Simulation summary

| crystal | space group | system | functional | remark | result |
|---|---|---|---|---|---|
| 4H-SiC | - | B-O pair (B_Si–O_i), 4H polytype, charge -1, on the Si site with 4 C at 1.89 to 1.90 Å, atom: B with 1 O at 1.43 Å and 3 C at 1.73 to 1.75 Å, part of the defect | r2SCAN | - | ground-state Bader charge of B 1.89 e |
| h-BN | P6_3/mmc, #194 | vacancy on the N sublattice (V_N), at the measured lattice, charge -1, atom: B with 3 N at 1.43 to 1.45 Å, 2.9 Å from the defect | r2SCAN | the vacancy's electrons may be shared out unevenly | ground-state Bader charge of B 2.21 e; defect-induced change in the Bader charge on boron -0.01 e |
| low quartz (SiO2) | - | B-H pair (B_Si–H_i), charge 0, atom: B with 3 O at 1.37 to 1.38 Å, part of the defect | r2SCAN | - | ground-state Bader charge of B 2.40 e |
| GaN | - | B-H pair (B_Ga–H_i), charge +1, atom: B with 3 N at 1.52 Å, part of the defect | r2SCAN | - | ground-state Bader charge of B 2.16 e |
| AlN(0001) with three NH2 and one NH3 per four outermost Al atoms, one on each | - | B atom (bonded to 3 F, and to N of the surface) of intact adsorbed BF3, adsorption density 1.00 nm⁻² | r2SCAN on r2SCAN+rVV10 geometries | the slab has an unscreened polarization field | ground-state Bader charge of B 2.43 e; final-state Bader charge of B, including the core-hole charge 2.11 e; Bader electron gain ΔN of the adsorbate in response to core ionization (overestimates the transferred charge) 0.62 |